Computed values

With r²SCAN, we obtain for tetragonal NbPt (space group P4/mmm, tetragonal) a phonon-limited resistivity at 300 K of 9.8 μΩ cm.
With r²SCAN, we obtain for triclinic AlPS2Te2 (space group P1, triclinic) a volume of 28.9 Å³/atom.
Calculations on monoclinic Li4Sr3SnPbN6 (space group Cm, monoclinic) (in the unit cell of Li4Sr3SnGeN6) with r2SCAN+rVV10 yield a calculated band gap of 1.64 eV.
Calculations on tetragonal YScInN3 (space group I4mm, tetragonal) with PET-OMat-S (machine-learned potential) yield a volume of 13.2 Å³/atom.
With r2SCAN50, we obtain for triclinic HgHCl (space group P1, triclinic) a calculated smallest direct gap of 5.556 eV.
Calculations on Na4BaP2 (space group R-3m) with HSE (remark: without LO-TO splitting) yield a highest zone-center phonon frequency of 248 cm-1.
Calculations on orthorhombic Ti3MoIr2 (space group Cmmm, orthorhombic) with MACE-MPA-0 (machine-learned potential) yield a formation energy of -0.73 eV/atom.
With GGA-PBEsol, we obtain for hexagonal CoNi5 (space group P-62m, hexagonal) a density of 9.366 g/cm³, a mean distance to the nearest neighbour of 2.448 Å, a lattice constant a of 4.247 Å, a lattice constant c of 4.001 Å and a mean distance from the Ni site to its 12 nearest neighbours of 2.451 Å.
Calculations on trigonal PtAg2CuAl4 (space group P3m1, trigonal) with GGA-PBEsol yield a bulk modulus of 129 GPa.
With GGA-PBEsol, we obtain for tetragonal LaLuCu2O2Te2 (space group P4mm, tetragonal) a bulk modulus of 81 GPa.
With PET-OMAD-S (machine-learned potential), we obtain for hexagonal Nb5AlC2 (space group P-6m2, hexagonal) a volume of 14.7 Å³/atom.
Calculations on orthorhombic Mg2NiGa3 (space group Pmm2, orthorhombic) with HSE yield a volume of 17.0 Å³/atom.
Calculations on K2AuBr3Cl (space group Amm2) with r²SCAN yield a formation energy of -1.36 eV/atom.
Calculations on rhombohedral LaZnAsO (space group R-3m, rhombohedral) with r²SCAN (remark: doubtful: it includes the strain energy of another functional's geometry) yield a formation energy of -2.09 eV/atom.
Calculations on RbSrCO3F (space group P-6m2) with LDA (remark: without LO-TO splitting) yield a highest zone-center phonon frequency of 1461 cm-1.
Calculations on rhombohedral CsIrS2 (space group R3m, rhombohedral) with PET-OMAD-S (machine-learned potential) yield a formation energy of -0.75 eV/atom.
With GGA-PBEsol, we obtain for hexagonal Hf4AsSnN2 (space group P-6m2, hexagonal) (remark: without LO-TO splitting) a highest zone-center phonon frequency of 513 cm-1.
With PET-OMat-S+D3(BJ) (machine-learned potential), we obtain for rhombohedral ScInAl2N4 (space group R-3m, rhombohedral) (7.5 GPa) a mean lattice thermal conductivity at 300 K of 17.01 W/(m K), a lattice thermal conductivity across the c axis at 300 K of 19.22 W/(m K), a lattice thermal conductivity along the c axis at 300 K of 12.59 W/(m K) and a mean lattice thermal conductivity at 300 K with a single isotope of each element of 17.02 W/(m K).
With LDA, we obtain for rhombohedral GaAlSe3 (space group R32, rhombohedral) (in the unit cell of GaAlS3) a calculated smallest direct gap of 0.973 eV.
Calculations on cubic CaMnCr4Se8 (space group F-43m, cubic) (uniaxial strain ∥ [111]: +0.5%) with PBEsol+DMFT yield a largest lasting moment of a d shell in the paramagnet of 4.797 μB and a largest instantaneous moment of a d shell of 4.819 μB.
Calculations on triclinic GaSbSSe3 (space group P1, triclinic) with PBE0 (remark: without LO-TO splitting) yield a highest zone-center phonon frequency of 364 cm-1.
Calculations on Zn4SSeTe2 (space group P3m1) with PBEsol+D3(BJ) yield a bulk modulus of 70 GPa.
Calculations on orthorhombic Sc2Co5IrB4 (space group Cmmm, orthorhombic) with LAK (remark: doubtful: it includes the strain energy of another functional's geometry) yield an energy of mixing from ScIr3B2 and ScCo3B2 in the P6/mmm structure of -13.59 meV/atom.
With PBEsol+DMFT, we obtain for orthorhombic NbZrTa2N4 (space group Pmm2, orthorhombic) (in the unit cell of HfZrTa2N4) a calculated band gap of 0.00 eV.